[r²SCAN] Ta₃V₂ (space group Fmmm): DOS within ~0.4 eV of EF = 1.474 states/eV per atom
[DFT-LDA] A15 trimolybdenum silicide: DOS within ~0.4 eV of EF = 0.441 states/eV per atom